## B segregant at the Ti-terminated Cu(111)/TiN(111) coincidence interface, 0.66 nm² of interface per solute atom, surface cell ratio 4:3, relative rotation 30°, residual TiN strain -2.4% / -2.4%
r2SCAN results
remark: not checked against measurements; an idealized interface, with no sites tried inside the TiN; the conductor would break within itself first
free surface segregation energy, bulk Cu interstitial site → TiN fracture surface (negative when surface-bound): -0.90 eV